Computed values

IrSnS₄ in #12 was studied in r2SCAN+rVV10, where its computed electronic band gap equals 0.00 eV. Mg on La's site in La3Cu3Sb4 in I-43d was studied in r2SCAN with HSE06 band edges, where its (-1/0) defect level above the top of the valence band equals 0.02 eV and its (-1/0) defect level below the bottom of the conduction band equals 0.51 eV.